Computed values

rev-vdW-DF2 run on reaction Co(iPr-amd)* → Co(CH3CH(CH2)NC(CH3)NCH(CH3)CH3)* + H* on Co/Si-terminated CoSi(100), iPr-amd: N,N'-diisopropylacetamidinate (remark: this method puts whole depositions too far uphill) finished: reaction energy (each species adsorbed separately) = 0.05 eV